Relaxed structures from a DFT study of a regular As-As bond near the interface of Al2O3 on As-terminated GaAs(001)

They can include metastable forms and reference structures, such as a clean host or a free molecule. Learned potentials proposed many of the starting structures, and made any amorphous part.

A periodic cell (Al56As56Ga48H4O78, charge -1, net moment 1 μB), relaxed in r2SCAN:
242
Lattice="11.3358 0 0 0 11.3358 0 -0.0883 -0.3394 31.3893" pbc="T T T"
As 9.588 3.452 0.162
As 3.637 3.549 0.269
As 1.149 6.563 0.296
As 7.526 7.306 0.329
As 0.866 0.406 0.39
H 0.078 5.507 0.514
As 10.312 10.028 0.552
As 4.847 10.154 0.737
As 6.555 0.593 0.926
Ga 8.551 5.303 1.464
Ga 11.172 2.509 1.693
Ga 2.711 5.28 1.716
Ga 5.369 2.686 1.766
Ga 0.034 8.077 1.837
Ga 5.886 8.179 1.891
Ga 2.75 11.02 1.9
Ga 8.568 10.941 2.088
As 7.057 3.968 3.042
As 4.235 6.741 3.078
As 1.326 3.856 3.184
As 9.839 6.69 3.155
As 9.927 1.145 3.331
As 4.12 1.167 3.299
As 1.435 9.491 3.276
As 7.138 9.538 3.463
Ga 5.64 5.327 4.537
Ga 8.404 2.566 4.613
Ga 11.269 5.294 4.593
Ga 2.862 8.07 4.645
Ga 2.711 2.538 4.715
Ga 8.538 8.049 4.748
Ga -0.004 10.965 4.673
Ga 5.602 11.035 4.685
As 4.221 3.945 6.031
As 1.394 6.678 6.03
As 1.367 1.054 6.11
As 7.046 1.109 6.057
As 9.852 3.92 6.057
As 7.024 6.68 6.074
As 9.931 9.541 6.09
As 4.214 9.555 6.06
Ga 5.615 2.513 7.467
Ga 11.26 2.477 7.49
Ga 2.804 5.31 7.498
Ga 8.449 5.298 7.508
Ga 0.014 8.117 7.477
Ga 5.639 8.147 7.484
Ga 2.804 10.967 7.503
Ga 8.474 10.984 7.469
As 4.227 1.071 8.881
As 9.87 1.054 8.915
As 1.372 3.879 8.895
As 7.035 3.884 8.909
As 4.216 6.742 8.906
As 9.895 6.728 8.876
As 1.399 9.532 8.901
As 7.061 9.564 8.891
Ga 2.796 2.458 10.323
Ga 8.439 2.467 10.339
Ga 5.639 5.322 10.321
Ga 11.286 5.306 10.313
Ga 8.487 8.135 10.312
Ga 11.305 10.939 10.311
Ga 5.65 11.002 10.315
Ga 2.805 8.144 10.353
As 1.394 1.004 11.712
As 4.221 3.904 11.71
As 9.835 3.923 11.723
As 1.371 6.705 11.735
As 7.082 6.713 11.736
As 9.883 9.539 11.739
As 4.225 9.597 11.721
As 7.052 1.054 11.772
Ga 11.247 2.431 13.036
Ga 5.676 8.187 13.091
Ga 5.629 2.516 13.165
Ga 2.79 5.283 13.155
Ga 11.287 8.107 13.169
Ga 2.828 10.98 13.218
Ga 8.491 10.96 13.192
Ga 8.445 5.304 13.257
As 1.365 3.75 14.44
As 9.928 1.064 14.532
As 4.279 6.755 14.479
As 4.244 1.136 14.593
As 1.397 9.479 14.564
As 7.074 9.507 14.578
As 7.026 3.86 14.689
As 9.915 6.699 14.67
Ga 11.237 5.013 15.916
Ga 5.48 5.282 16.023
Ga 2.918 8.132 15.981
Ga 0.089 11.014 15.964
Ga 5.695 11.007 15.95
Ga 8.53 2.408 16.084
Ga 2.723 2.468 16.077
Ga 8.531 8.185 16.109
As 1.93 6.029 17.03
As 3.847 10.033 17.148
As 9.545 10.108 17.128
As 1.472 0.917 17.519
As 7.053 0.993 17.543
As 10.097 3.592 17.504
As 3.713 4.319 17.451
As 7.019 6.693 17.491
H 5.94 2.065 17.708
H 1.431 6.238 18.455
Al 8.674 5.226 18.558
Al 10.047 9.849 19.386
Al 4.273 10.239 19.453
O 9.735 6.128 19.645
Al 6.402 7.416 19.713
O 10.928 8.339 19.936
O 5.309 0.297 20.066
O 8.177 4.36 20.138
O 5.116 8.753 20.105
O 8.425 10.151 20.114
O 2.591 10.337 20.119
Al 7.268 0.143 20.228
O 2.735 2.03 20.24
O 2.268 7.526 20.208
Al 1.471 0.609 20.29
O 5.479 3.256 20.412
O 5.143 6.26 20.439
Al 1.223 9.105 20.353
O 0.06 10.668 20.389
Al 4.444 1.798 20.543
O 8.25 1.619 20.557
O 0.255 1.994 20.62
O 0.357 4.655 20.591
Al 1.551 5.943 20.716
Al 3.965 7.56 20.705
Al 7.243 3.086 20.803
O 2.844 4.712 20.778
O 7.764 7.757 20.769
Al 1.538 3.293 20.901
Al 9.887 4.77 20.877
Al 9.606 7.436 20.874
Al 4.59 4.706 21.11
Al 9.979 1.678 21.269
Al 7.887 9.259 21.825
O 9.69 3.292 22.051
O 9.738 6.072 22.124
O 9.621 8.909 22.123
O 1.092 9.081 22.133
O 7.195 10.93 22.091
O 1.786 0.62 22.221
O 4.408 1.697 22.322
Al 10.952 10.135 22.329
O 3.78 7.704 22.442
O 10.129 0.401 22.467
O 1.34 6.392 22.451
O 7.006 2.942 22.587
O 1.5 3.459 22.848
O 4.832 4.54 22.837
Al 3.401 0.386 22.975
Al 2.082 7.93 22.982
O 4.131 10.233 22.983
O 6.7 8.529 23.155
Al 4.957 8.805 23.244
Al 5.44 2.621 23.425
Al 8.57 3.086 23.403
Al 1.36 1.8 23.49
Al 1.331 5.078 23.63
Al 7.503 0.238 23.716
Al 9.542 5.963 23.838
O 11.196 10.318 24.15
O 8.636 1.56 24.2
O 6.011 0.951 24.349
O 8.52 4.537 24.364
O 8.764 7.4 24.448
Al 10.043 0.405 24.458
O 2.739 1.137 24.459
O -0.024 1.771 24.517
O 8.647 10.427 24.538
Al 4.604 5.072 24.573
O 11.119 5.412 24.563
O 2.748 5.61 24.572
O 2.058 8.478 24.649
Al 6.75 7.676 24.806
O 4.965 3.338 24.939
O 4.938 8.238 24.924
O 6.305 5.941 25.019
Al 9.124 8.907 25.317
Al 0.779 9.524 25.363
Al 7.535 4.917 25.838
Al 3.489 9.003 25.775
O 4.247 10.597 25.943
Al 5.605 0.373 25.977
Al 2.849 0.55 26.149
Al -0.013 1.995 26.273
Al 10.838 5.097 26.347
O 7.585 8.523 26.257
O 10.731 8.771 26.274
Al 2.708 6.038 26.36
O 1.904 10.353 26.366
O 10.316 0.539 26.476
O 4.139 5.057 26.468
O 9.046 5.634 26.632
Al 4.741 3.406 26.715
O 4.449 1.525 26.814
O 1.68 1.852 26.811
O 10.64 3.469 26.782
O 6.977 0.065 26.917
O 3.153 7.69 26.948
O 6.575 3.861 26.957
O 1.093 5.638 26.957
Al 7.73 8.399 27.984
Al 11.124 8.725 28.086
Al 10.319 0.375 28.248
O 3.804 3.176 28.401
Al 8.87 5.633 28.41
O 7.455 6.733 28.502
Al 6.932 0.15 28.631
Al 1.637 2.348 28.552
O 9.42 8.63 28.609
O 0.19 10.389 28.65
Al 4.431 1.417 28.722
Al 6.817 3.578 28.731
O 1.026 7.638 28.673
Al 2.952 7.719 28.742
O 11.146 1.837 28.781
O 8.492 4.002 28.909
O 10.543 5.475 28.859
Al 1.028 5.747 28.892
O 5.128 -0.225 28.991
O 6.237 1.935 28.976
O 8.797 0.044 29.093
O 2.638 0.921 29.066
O 2.898 5.908 29.051
O 1.081 3.903 29.182
O 7.116 9.543 29.212
Al 10.542 3.576 29.313
O 4.845 7.799 29.279
O 5.668 4.875 29.392
O 2.935 9.442 29.364
Al 3.904 4.502 29.613
Al 1.745 10.764 29.555
Al 6.117 6.579 29.737
Al 4.751 9.557 29.729
Al 8.811 9.763 29.934
H 6.848 0.414 30.859

A periodic cell (Al56As56Ga48H4O78, charge -2), relaxed in r2SCAN:
242
Lattice="11.3358 0 0 0 11.3358 0 -0.0883 -0.3394 31.3893" pbc="T T T"
As 9.638 3.407 0.043
As 1.736 1.157 0.098
As 1.087 6.541 0.257
As 7.506 7.194 0.298
As 3.835 3.759 0.376
As 10.289 10.153 0.447
H 0.059 5.468 0.56
As 4.938 10.147 0.724
As 6.615 0.611 0.9
Ga 8.6 5.237 1.389
Ga 11.322 2.39 1.452
Ga 11.24 8.216 1.634
Ga 2.729 5.393 1.731
Ga 5.496 2.71 1.787
Ga 2.897 11.196 1.755
Ga 5.943 8.181 1.868
Ga 8.614 10.898 2.002
As 1.333 3.873 3.101
As 7.151 3.998 3.058
As 9.885 6.714 3.075
As 4.262 6.821 3.089
As 1.467 9.605 3.059
As 9.987 1.168 3.205
As 4.229 1.21 3.307
As 7.175 9.557 3.443
Ga 11.32 5.339 4.505
Ga 5.683 5.375 4.494
Ga 2.857 8.222 4.534
Ga 0.057 11.009 4.535
Ga 2.75 2.595 4.631
Ga 8.528 2.583 4.552
Ga 8.598 8.066 4.678
Ga 5.675 11.071 4.665
As 1.435 6.762 5.948
As 1.409 1.092 6.037
As 7.131 1.153 6.021
As 4.261 3.985 5.988
As 9.919 3.973 6.022
As 7.072 6.726 6.042
As 4.238 9.621 6.028
As 9.996 9.587 6.013
Ga -0.018 2.515 7.419
Ga 5.67 2.554 7.403
Ga 2.842 5.384 7.409
Ga 0.052 8.164 7.407
Ga 5.669 8.197 7.418
Ga 8.541 11.017 7.402
Ga 8.494 5.335 7.457
Ga 2.834 11.03 7.455
As 4.271 1.129 8.848
As 1.42 3.936 8.835
As 9.933 6.777 8.84
As 7.103 9.611 8.838
As 9.922 1.097 8.869
As 7.072 3.929 8.879
As 4.251 6.792 8.862
As 1.426 9.579 8.866
Ga 2.839 2.53 10.265
Ga 8.489 2.506 10.281
Ga -0.013 5.339 10.252
Ga 5.67 5.377 10.271
Ga 2.835 8.186 10.296
Ga 8.512 8.181 10.258
Ga -0.01 10.979 10.266
Ga 5.697 11.05 10.254
As 1.418 1.066 11.655
As 7.11 1.091 11.736
As 4.254 3.971 11.691
As 9.866 3.968 11.694
As 1.405 6.733 11.698
As 7.109 6.766 11.711
As 4.268 9.638 11.671
As 9.89 9.584 11.719
Ga 11.27 2.466 12.995
Ga 5.708 2.587 13.086
Ga 2.817 5.337 13.145
Ga 11.277 8.105 13.096
Ga 5.705 8.241 13.06
Ga 2.854 11.031 13.114
Ga 8.468 5.352 13.219
Ga 8.508 10.997 13.197
As 1.367 3.793 14.425
As 1.397 9.519 14.444
As 9.965 1.109 14.534
As 4.277 1.209 14.472
As 4.308 6.837 14.489
As 7.048 9.564 14.614
As 7.052 3.912 14.671
As 9.916 6.751 14.662
Ga 11.234 5.055 15.901
Ga 2.845 8.202 15.905
Ga 0.13 10.999 15.897
Ga 5.668 11.155 15.905
Ga 2.806 2.51 15.972
Ga 5.499 5.329 16.013
Ga 8.539 2.446 16.074
Ga 8.546 8.247 16.125
As 1.93 6.087 16.997
As 3.707 10.22 17.164
As 9.606 10.157 17.158
As 1.863 0.638 17.391
As 3.708 4.361 17.427
As 7.038 1.045 17.548
As 10.128 3.606 17.501
As 7.054 6.696 17.515
H 5.942 2.132 17.71
H 1.461 6.329 18.415
Al 8.686 5.197 18.61
Al 10.008 9.836 19.437
Al 4.205 10.257 19.526
O 9.72 6.089 19.724
Al 6.357 7.383 19.73
O 10.86 8.317 19.974
O 5.027 8.721 20.03
O 5.283 0.279 20.124
O 8.369 10.114 20.124
O 8.159 4.316 20.168
O 2.537 10.293 20.207
Al 7.238 0.109 20.323
O 2.689 1.953 20.325
O 2.191 7.463 20.262
O 5.083 6.245 20.443
Al 1.149 9.051 20.424
O 0.034 10.636 20.448
Al 1.447 0.546 20.512
O 5.442 3.224 20.456
O 8.222 1.584 20.59
Al 4.405 1.771 20.634
O 0.226 1.936 20.662
O 0.323 4.599 20.673
Al 3.903 7.541 20.725
Al 7.213 3.052 20.843
O 2.808 4.649 20.835
Al 1.517 5.878 20.833
O 7.708 7.722 20.806
Al 9.561 7.402 20.943
Al 1.5 3.235 21.018
Al 9.856 4.737 20.964
Al 4.561 4.689 21.153
Al 9.949 1.636 21.332
Al 7.828 9.205 21.889
O 9.654 3.248 22.099
O 7.176 10.894 22.138
O 9.707 6.041 22.202
O 9.564 8.88 22.161
O 1.019 9.022 22.197
O 1.737 0.609 22.372
O 4.351 1.682 22.401
Al 10.887 10.097 22.433
O 10.085 0.366 22.522
O 1.3 6.334 22.549
O 3.724 7.709 22.457
O 6.98 2.882 22.62
O 4.826 4.583 22.856
O 4.121 10.24 22.949
O 1.458 3.415 22.96
Al 3.367 0.373 23.123
Al 2.033 7.884 23.055
O 6.631 8.502 23.175
Al 4.891 8.799 23.294
Al 5.445 2.535 23.488
Al 8.54 3.038 23.461
Al 1.327 1.778 23.7
Al 7.489 0.184 23.779
Al 1.285 5.04 23.771
Al 9.51 5.925 23.935
O 11.162 10.301 24.223
O 8.591 1.517 24.265
O 5.975 0.891 24.374
O 8.457 4.502 24.378
O 8.711 7.385 24.459
Al 10.009 0.38 24.607
O 2.713 1.069 24.611
Al 4.577 5.054 24.592
O 2.746 5.598 24.626
O 8.619 10.374 24.583
O 11.231 1.78 24.662
O 11.067 5.364 24.684
O 2.017 8.459 24.698
Al 6.688 7.66 24.841
O 4.935 3.319 24.933
O 6.248 5.93 25.038
O 4.883 8.254 24.963
Al 9.075 8.854 25.384
Al 0.726 9.477 25.437
Al 7.479 4.899 25.851
Al 3.424 9.005 25.865
Al 5.573 0.333 26.02
O 4.205 10.583 26.062
O 7.516 8.493 26.276
O 10.68 8.701 26.319
Al 2.782 0.538 26.4
Al 2.723 5.99 26.441
O 1.861 10.295 26.421
O 10.254 0.456 26.526
Al 11.237 1.974 26.48
O 4.142 4.996 26.512
Al 10.786 5.121 26.547
O 8.95 5.647 26.611
Al 4.751 3.365 26.712
O 4.504 1.552 26.826
O 1.649 2 26.763
O 6.968 0.014 26.92
O 6.568 3.788 26.927
O 10.499 3.464 26.974
O 1.12 5.569 26.973
O 3.153 7.648 26.986
Al 7.645 8.349 28.003
Al 11.064 8.631 28.164
Al 10.288 0.231 28.313
Al 8.804 5.662 28.401
O 3.671 3.073 28.508
O 7.357 6.685 28.484
Al 6.933 0.105 28.643
O 2.677 0.691 28.564
O 11.165 1.724 28.642
Al 1.748 2.338 28.558
O 10.528 5.529 28.622
O 9.335 8.539 28.622
Al 4.45 1.354 28.702
Al 6.822 3.536 28.71
O 1.026 7.588 28.695
O 0.172 10.284 28.684
Al 2.955 7.673 28.786
O 8.474 4.017 28.871
Al 1.021 5.705 28.942
O 5.144 -0.252 29.016
O 6.238 1.906 28.957
O 2.889 5.847 29.036
O 8.74 -0.08 29.106
Al 10.497 3.49 29.066
O 1.007 3.854 29.134
O 7.002 9.461 29.225
O 5.642 4.797 29.291
O 4.822 7.718 29.305
O 2.977 9.383 29.373
Al 1.778 10.707 29.516
Al 3.903 4.474 29.642
Al 4.819 9.493 29.727
Al 6.062 6.483 29.762
Al 8.693 9.621 30.033
H 6.907 0.456 30.837

A periodic cell (Al56As56Ga48H4O78), relaxed in r2SCAN:
242
Lattice="11.3358 0 0 0 11.3358 0 -0.0883 -0.3394 31.3893" pbc="T T T"
As 9.627 3.472 0.052
As 3.635 3.528 0.273
As 1.12 6.532 0.272
As 7.542 7.312 0.314
As 0.874 0.408 0.382
H 0.055 5.477 0.518
As 10.327 10.028 0.558
As 4.859 10.158 0.741
As 6.568 0.593 0.922
Ga 8.579 5.286 1.404
Ga 11.165 2.526 1.631
Ga 2.707 5.277 1.697
Ga 5.383 2.682 1.759
Ga 0.04 8.073 1.815
Ga 5.901 8.184 1.882
Ga 2.759 11.025 1.889
Ga 8.58 10.946 2.086
As 7.076 3.977 3.008
As 4.24 6.745 3.053
As 9.844 6.683 3.125
As 1.32 3.857 3.16
As 4.128 1.171 3.288
As 9.942 1.167 3.301
As 1.446 9.489 3.252
As 7.148 9.543 3.457
Ga 5.654 5.333 4.502
Ga 8.415 2.579 4.583
Ga 11.275 5.302 4.566
Ga 2.872 8.078 4.622
Ga 0.01 10.975 4.639
Ga 2.717 2.55 4.689
Ga 8.554 8.047 4.722
Ga 5.609 11.044 4.668
As 7.055 1.125 6.031
As 9.858 3.933 6.035
As 4.232 3.957 6.002
As 1.399 6.69 6.004
As 7.033 6.687 6.05
As 4.218 9.568 6.041
As 1.379 1.061 6.084
As 9.949 9.546 6.059
Ga 5.627 2.531 7.439
Ga 5.649 8.161 7.447
Ga 8.489 10.993 7.42
Ga 11.271 2.487 7.451
Ga 2.814 5.327 7.458
Ga 8.457 5.31 7.485
Ga 0.027 8.127 7.456
Ga 2.811 10.982 7.485
As 7.078 9.58 8.846
As 4.239 1.093 8.862
As 9.879 1.062 8.871
As 1.381 3.897 8.855
As 7.041 3.902 8.893
As 9.903 6.737 8.863
As 4.222 6.761 8.869
As 1.406 9.546 8.891
Ga 2.805 2.497 10.284
Ga 8.46 2.472 10.291
Ga 11.296 5.301 10.287
Ga 5.639 5.356 10.285
Ga 2.826 8.156 10.325
Ga 8.487 8.156 10.276
Ga 5.683 11.023 10.266
Ga 11.297 10.957 10.278
As 1.393 1.039 11.66
As 7.083 1.069 11.743
As 4.228 3.945 11.688
As 9.848 3.902 11.703
As 1.386 6.708 11.702
As 7.084 6.739 11.711
As 4.283 9.606 11.677
As 9.867 9.563 11.72
Ga 11.258 2.42 13.038
Ga 5.684 2.572 13.094
Ga 11.269 8.094 13.099
Ga 5.711 8.215 13.097
Ga 2.868 11.019 13.087
Ga 2.801 5.316 13.151
Ga 8.443 5.302 13.188
Ga 8.485 10.974 13.198
As 1.347 3.783 14.431
As 1.4 9.555 14.386
As 4.245 1.212 14.471
As 4.278 6.831 14.49
As 9.911 1.074 14.575
As 9.867 6.708 14.589
As 7.019 3.909 14.671
As 7.052 9.572 14.651
Ga 11.204 5.075 15.875
Ga 2.788 8.217 15.88
Ga 0.104 10.992 15.883
Ga 5.626 11.156 15.902
Ga 2.781 2.519 15.991
Ga 5.466 5.337 16.024
Ga 8.525 2.477 16.073
Ga 8.559 8.208 16.101
As 1.878 6.123 16.984
As 10.479 9.215 17.163
As 3.688 10.209 17.15
As 1.844 0.628 17.387
As 3.66 4.39 17.431
As 7.073 1.002 17.519
As 10.124 3.623 17.487
As 7.045 6.704 17.501
H 6.045 2.106 17.777
H 1.397 6.383 18.395
Al 8.695 5.232 18.592
Al 10.073 9.819 19.397
Al 4.247 10.27 19.497
O 9.713 6.135 19.709
Al 6.396 7.408 19.725
O 5.068 8.741 20.022
O 8.453 10.164 20.028
O 5.325 0.298 20.077
O 8.181 4.342 20.147
O 10.911 8.318 20.096
O 2.243 7.507 20.244
O 2.59 10.329 20.187
Al 7.294 0.121 20.262
O 2.728 2.003 20.263
Al 1.481 0.583 20.403
O 5.471 3.254 20.416
Al 1.204 9.086 20.412
O 0.076 10.661 20.397
O 5.134 6.265 20.461
O 8.252 1.61 20.553
Al 4.443 1.795 20.572
O 0.257 1.975 20.599
O 0.345 4.647 20.622
Al 3.947 7.56 20.718
Al 7.239 3.073 20.81
O 2.832 4.703 20.811
Al 1.533 5.934 20.787
O 7.736 7.776 20.808
Al 1.529 3.283 20.935
Al 9.877 4.769 20.927
Al 9.585 7.429 20.959
Al 4.585 4.705 21.131
Al 9.984 1.667 21.279
Al 7.855 9.221 21.913
O 9.69 3.274 22.065
O 7.225 10.911 22.093
O 9.72 6.054 22.193
O 9.581 8.919 22.198
O 1.088 9.091 22.194
O 1.77 0.634 22.279
O 4.4 1.696 22.342
Al 10.931 10.127 22.392
O 10.147 0.411 22.492
O 1.312 6.384 22.513
O 3.765 7.717 22.455
O 7.005 2.909 22.588
O 1.474 3.454 22.886
O 4.843 4.528 22.85
Al 3.397 0.392 23.018
Al 2.069 7.92 23.031
O 4.148 10.248 22.961
O 6.671 8.529 23.196
Al 4.928 8.809 23.291
Al 5.443 2.612 23.441
Al 8.565 3.067 23.415
Al 1.341 1.808 23.569
Al 7.513 0.228 23.735
Al 1.303 5.068 23.701
Al 9.527 5.935 23.917
O 8.634 1.551 24.226
O 11.203 10.343 24.2
O 6.014 0.936 24.357
O 8.485 4.507 24.376
Al 10.044 0.417 24.538
O 2.738 1.135 24.497
O 8.74 7.392 24.473
O -0.038 1.811 24.612
Al 4.596 5.058 24.587
O 2.756 5.611 24.585
O 8.648 10.42 24.561
O 11.096 5.373 24.657
O 2.054 8.48 24.691
Al 6.729 7.665 24.844
O 4.952 3.321 24.949
O 6.28 5.931 25.028
O 4.917 8.235 24.959
Al 9.109 8.895 25.344
Al 0.775 9.526 25.408
Al 7.495 4.889 25.844
Al 3.477 9.009 25.826
Al 5.617 0.369 25.996
O 4.253 10.599 25.953
Al 2.858 0.552 26.186
O 7.564 8.529 26.276
O 10.722 8.753 26.297
Al -0.018 1.992 26.393
Al 2.73 6.038 26.377
O 1.914 10.35 26.403
O 10.302 0.52 26.505
O 4.145 5.04 26.485
Al 10.822 5.125 26.492
O 8.987 5.622 26.613
Al 4.728 3.388 26.726
O 4.462 1.52 26.837
O 1.708 1.877 26.82
O 6.992 0.067 26.934
O 10.614 3.47 26.97
O 6.552 3.831 26.967
O 1.138 5.615 26.967
O 3.165 7.683 26.979
Al 7.707 8.403 28.001
Al 11.113 8.683 28.116
Al 10.329 0.317 28.277
O 3.756 3.155 28.425
Al 8.832 5.659 28.393
O 7.416 6.736 28.494
Al 1.728 2.365 28.568
O 9.403 8.601 28.628
Al 6.942 0.138 28.651
Al 4.444 1.398 28.748
O 11.205 1.773 28.729
Al 6.814 3.571 28.741
O 10.55 5.518 28.666
O 1.04 7.622 28.69
O 0.193 10.342 28.665
Al 2.962 7.708 28.771
O 8.484 4.022 28.881
Al 1.047 5.741 28.909
O 5.14 -0.239 28.994
O 6.236 1.931 28.997
O 8.803 0.013 29.117
O 2.661 0.891 29.067
Al 10.542 3.536 29.073
O 1.064 3.898 29.148
O 2.912 5.899 29.083
O 7.104 9.537 29.233
O 4.843 7.79 29.298
O 5.663 4.859 29.4
O 2.944 9.431 29.381
Al 3.905 4.49 29.638
Al 1.75 10.747 29.558
Al 6.105 6.569 29.749
Al 4.761 9.549 29.742
Al 8.798 9.729 29.968
H 6.859 0.418 30.855

A periodic cell (Al56As56Ga48H4O78), relaxed in r2SCAN:
242
Lattice="11.3358 0 0 0 11.3358 0 -0.0883 -0.3394 31.3893" pbc="T T T"
As 9.623 3.482 0.053
As 3.632 3.534 0.274
As 1.118 6.545 0.271
As 7.538 7.322 0.315
As 0.87 0.414 0.38
H 0.053 5.49 0.517
As 10.323 10.035 0.56
As 4.849 10.167 0.74
As 6.559 0.601 0.921
Ga 8.576 5.297 1.409
Ga 11.159 2.537 1.631
Ga 2.702 5.287 1.694
Ga 5.375 2.689 1.765
Ga 0.036 8.084 1.82
Ga 5.892 8.195 1.88
Ga 2.75 11.035 1.895
Ga 8.572 10.956 2.081
As 7.067 3.991 3.012
As 4.231 6.758 3.05
As 9.837 6.697 3.13
As 1.312 3.871 3.156
As 4.117 1.181 3.296
As 9.928 1.181 3.295
As 1.434 9.505 3.263
As 7.14 9.555 3.452
Ga 5.641 5.35 4.504
Ga 8.406 2.59 4.584
Ga 11.27 5.314 4.568
Ga 2.866 8.09 4.624
Ga -0.01 10.997 4.642
Ga 2.701 2.568 4.69
Ga 8.542 8.065 4.724
Ga 5.603 11.052 4.67
As 7.044 1.139 6.033
As 9.85 3.945 6.034
As 4.213 3.978 6.004
As 1.391 6.705 6.007
As 4.214 9.575 6.043
As 1.351 1.091 6.087
As 7.018 6.707 6.051
As 9.924 9.574 6.062
Ga 5.607 2.546 7.43
Ga 0.013 8.154 7.439
Ga 8.466 11.015 7.443
Ga 11.25 2.514 7.478
Ga 2.803 5.346 7.474
Ga 8.448 5.326 7.472
Ga 5.638 8.172 7.468
Ga 2.795 11.004 7.457
As 4.21 1.108 8.841
As 9.888 6.766 8.836
As 9.85 1.089 8.902
As 1.366 3.929 8.884
As 7.027 3.92 8.871
As 4.21 6.775 8.899
As 1.395 9.578 8.859
As 7.053 9.601 8.878
Ga 2.793 2.498 10.287
Ga 8.404 2.504 10.313
Ga 5.645 5.348 10.294
Ga 11.282 5.376 10.289
Ga 2.801 8.21 10.315
Ga 8.489 8.163 10.278
Ga 5.617 11.042 10.274
Ga 11.302 10.976 10.268
As 1.385 1.045 11.675
As 6.992 1.094 11.747
As 4.238 3.918 11.689
As 9.812 3.979 11.672
As 1.365 6.804 11.714
As 7.067 6.763 11.712
As 4.211 9.649 11.717
As 9.9 9.562 11.702
Ga 11.228 2.487 12.957
Ga 2.838 5.383 13.048
Ga 5.671 8.237 13.08
Ga 8.44 10.955 13.076
Ga 5.58 2.517 13.211
Ga 8.432 5.35 13.207
Ga -0.026 8.201 13.202
Ga 2.804 11.038 13.197
As 1.383 3.867 14.27
As 9.834 1.101 14.375
As 4.259 6.818 14.46
As 9.884 6.764 14.639
As 1.381 9.642 14.649
As 7.075 9.572 14.552
As 4.147 1.149 14.687
As 7.005 3.926 14.666
Ga -0.008 5.131 15.759
Ga 11.277 -0.118 15.921
Ga 8.463 2.375 15.96
Ga 2.604 2.652 15.998
Ga 5.475 5.349 16.02
Ga 2.922 8.235 15.972
Ga 5.684 11.037 15.979
Ga 8.518 8.238 16.11
As 1.919 6.13 16.999
As 10.259 3.5 17.245
As 9.534 10.159 17.159
As 4.6 9.335 17.296
As 3.676 4.397 17.429
As 7.046 1.058 17.541
As 0.841 1.613 17.458
As 7.15 6.592 17.503
H 5.939 2.144 17.664
H 1.351 6.309 18.398
Al 8.812 5.117 18.595
Al 10.028 9.842 19.417
Al 4.276 10.207 19.479
O 9.805 6.052 19.695
Al 6.4 7.415 19.707
O 10.906 8.324 19.937
O 2.54 10.355 20.032
O 5.317 0.273 20.083
O 8.285 4.232 20.11
O 8.394 10.102 20.13
O 2.266 7.487 20.242
Al 7.258 0.096 20.315
O 2.724 1.955 20.259
O 5.128 8.754 20.266
O 5.497 3.225 20.415
O 5.144 6.234 20.425
Al 1.203 9.07 20.362
O 0.049 10.653 20.43
Al 1.457 0.57 20.47
O 8.27 1.556 20.599
Al 4.448 1.769 20.566
O 0.383 4.603 20.63
O 0.259 1.961 20.706
Al 7.265 3.031 20.806
O 2.862 4.665 20.817
Al 1.57 5.899 20.78
Al 3.97 7.523 20.752
O 7.78 7.7 20.772
Al 9.615 7.391 20.901
Al 1.56 3.253 20.966
Al 9.928 4.72 20.965
Al 4.616 4.681 21.122
Al 9.98 1.634 21.343
Al 7.877 9.197 21.851
O 9.705 3.252 22.112
O 9.62 8.869 22.141
O 1.096 9.053 22.145
O 7.203 10.885 22.134
O 9.742 6.034 22.177
O 1.795 0.592 22.307
O 4.409 1.685 22.34
Al 10.941 10.088 22.394
O 10.14 0.363 22.531
O 1.319 6.356 22.502
O 3.768 7.648 22.486
O 7.019 2.905 22.587
O 4.863 4.513 22.845
O 1.508 3.431 22.906
O 4.12 10.202 22.944
Al 3.433 0.374 23.043
Al 2.075 7.898 23.022
O 6.697 8.485 23.156
Al 4.954 8.78 23.24
Al 5.45 2.612 23.434
Al 8.563 3.049 23.445
Al 1.364 1.785 23.587
Al 1.319 5.051 23.705
Al 7.514 0.199 23.76
Al 9.542 5.923 23.905
O 8.635 1.528 24.243
O 11.207 10.29 24.199
O 6.009 0.921 24.361
O 8.493 4.503 24.382
Al 10.052 0.383 24.54
O 2.766 1.127 24.51
O 8.763 7.381 24.462
O -0.025 1.775 24.613
Al 4.61 5.053 24.584
O 2.769 5.6 24.586
O 8.659 10.394 24.574
O 11.107 5.359 24.65
O 2.062 8.466 24.68
Al 6.748 7.658 24.819
O 4.962 3.314 24.947
O 4.946 8.242 24.93
O 6.289 5.926 25.023
Al 9.128 8.872 25.351
Al 0.787 9.499 25.417
Al 7.503 4.891 25.848
Al 3.505 8.989 25.798
Al 5.616 0.36 26.001
O 4.254 10.587 25.958
Al 2.861 0.537 26.198
O 7.577 8.506 26.27
O 10.734 8.729 26.308
Al -0.017 1.975 26.395
Al 2.741 6.026 26.377
O 1.911 10.345 26.404
O 10.307 0.5 26.509
O 4.157 5.033 26.485
Al 10.829 5.116 26.488
O 8.996 5.622 26.613
Al 4.736 3.38 26.725
O 4.466 1.511 26.841
O 1.711 1.868 26.822
O 6.995 0.055 26.932
O 10.618 3.46 26.958
O 6.561 3.827 26.966
O 1.146 5.607 26.963
O 3.182 7.676 26.966
Al 7.71 8.394 27.997
Al 11.117 8.675 28.123
Al 10.331 0.307 28.282
O 3.763 3.15 28.425
Al 8.841 5.656 28.392
O 7.422 6.728 28.496
Al 6.946 0.131 28.649
Al 1.73 2.359 28.568
O 9.405 8.594 28.631
O 11.203 1.768 28.726
Al 6.822 3.567 28.739
O 10.558 5.513 28.663
O 1.051 7.615 28.684
O 0.196 10.333 28.673
Al 4.449 1.395 28.75
Al 2.97 7.705 28.761
O 8.493 4.017 28.875
Al 1.055 5.735 28.904
O 5.144 -0.242 28.994
O 6.243 1.926 28.994
O 8.804 0.005 29.12
O 2.665 0.886 29.067
Al 10.543 3.532 29.073
O 1.067 3.892 29.147
O 2.919 5.893 29.075
O 7.104 9.529 29.229
O 4.847 7.786 29.295
O 5.671 4.854 29.401
O 2.949 9.426 29.376
Al 3.912 4.486 29.636
Al 1.755 10.741 29.561
Al 6.109 6.565 29.748
Al 4.765 9.545 29.741
Al 8.795 9.719 29.971
H 6.844 0.433 30.853
